Q: What does GGA-PBEsol give for an iridium substitutional on cobalt (Ir_{Co}) (13-fold site) in Fe7Co5Pd2 (P4/mmm) (Ir doping level: 10%)?
A: The lattice constant a is 2.738 Å, the lattice constant c is 22.08 Å, the mean distance from the doped site to its 13 nearest neighbours is 2.627 Å and the change in volume per atom is 1.506 %.

Q: What does GGA-PBEsol give for a strontium substitutional on titanium (Sr_{Ti}) in TiAu2 (I4/mmm) (1/9 substitution)?
A: The lattice constant a is 3.458 Å, the lattice constant c is 8.536 Å, the mean distance from the doped site to its 10 nearest neighbours is 2.895 Å and the change in volume per atom is 3.472 %.

Task: estimate the GGA-PBEsol result for C15 NbCo2 (Fd-3m).
Answer: lattice constant a 6.651 Å
Experiment gives it a = 6.773 Å (C15, 298 K).

Q: What does r2SCAN meta-GGA give for Te substituting for As in In3Ga2P4As (I-4m2) (1 in 5)?
A: The lattice constant a is 4.085 Å, the lattice constant c is 29.18 Å, the mean distance from the doped site to its 4 nearest neighbours is 2.839 Å and the change in volume per atom is 1.727 %.

Task: estimate the r²SCAN+D3(BJ) result for 1T-TiTe2 (P-3m1).
Answer: lattice constant a 3.779 Å and lattice constant c 6.555 Å
In the lab, it shows a = 3.766 Å (CdI2 type).

Task: estimate the r2SCAN meta-GGA result for Sr2Sb2Te (I4/mmm).
Answer: lattice constant a 4.334 Å, lattice constant c 17.97 Å, density 5.375 g/cm³, mean distance to the nearest neighbour 3.308 Å and shortest distance between two atoms 3.065 Å

Task: estimate the r2SCAN meta-GGA result for Si substituting for Sb (site 3 of 3) in In2Ga2PSb3 (Pmm2) (1 in 12).
Answer: lattice constant a 4.335 Å, lattice constant b 4.309 Å, lattice constant c 12.42 Å, mean distance from the doped site to its 4 nearest neighbours 2.491 Å and change in volume per atom -1.750 %

Task: estimate the r2SCAN meta-GGA result for CaLa2Cu2O6 (I4/mmm).
Answer: lattice constant a 3.806 Å, lattice constant c 19.36 Å, density 6.406 g/cm³, mean distance to the nearest neighbour 2.110 Å and shortest distance between two atoms 1.903 Å
In experiments on CaLa2Cu2O6 (I4/mmm), a = 3.834, c = 19.517 Å.